HSE predicts that Sb substituting for Te in Li2MgGeTe4 in I-4 (1 in 16) has a ΔE_sub of 1.80 eV. r²SCAN predicts that Ir substituting for Co (IrCo) (8-fold site) in Fe₂Co₃ in I4/mmm (1 of 15 replaced) has a ΔE_sub of 0.13 eV. SG4 gives Sr substituting for Ca (SrCa) (8-fold site) in Ca₃Ir₂Si₄ in C2/m (1 of 9 replaced) (remark: doubtful: it includes the strain energy of another functional's geometry) a ΔE_sub of 0.06 eV. HSE gives W substituting for Sn in Ti2Sn in P63/mmc (1 in 12) (remark: doubtful: it includes the strain energy of another functional's geometry) a ΔE_sub of 1.83 eV. HSE predicts that Ge substituting for Al (GeAl) in In₅Al in Fmmm (1 of 4 replaced) (remark: doubtful: the cells may differ in a second way, such as a distortion that only some of them made, so their differences needn't come from the stated change) has a ΔE_sub of 0.23 eV. MACE-MPA-0 (machine-learned potential) predicts that O substituting for N (ON) in Ba₂RhBiN in P4/mmm (1 of 6 replaced) has a ΔE_sub of -2.85 eV. HSE predicts that Al substituting for Ga (AlGa) in Ca₃Mg₂Ga in C2/m (1 of 6 replaced) (remark: doubtful: it includes the strain energy of another functional's geometry) has a ΔE_sub of 0.46 eV. r2SCAN+rVV10 predicts that Ni substituting for Ge (NiGe) in Mn₂Ge in P6₃/mmc (1 of 12 replaced) has a ΔE_sub of 0.43 eV. HSE predicts that Ba substituting for Cs (BaCs) in CsGdS₂ in R3̄m (1 of 7 replaced) (remark: doubtful: it includes the strain energy of another functional's geometry) has a ΔE_sub of -0.15 eV. OFR2 predicts that Bi substituting for In (BiIn) in In₃Te₄ in P4̄3m (1 of 12 replaced) has a ΔE_sub of 0.72 eV. PET-OMat-S (machine-learned potential) predicts that P substituting for N (PN) in Ag₃NO₃Se in R3c (1 of 4 replaced) has a ΔE_sub of -1.37 eV. AM05 gives Ag substituting for Ca (AgCa) in calcium stannate in R3̄ (1 of 8 replaced) (remark: doubtful: it includes the strain energy of another functional's geometry) a ΔE_sub of 7.05 eV.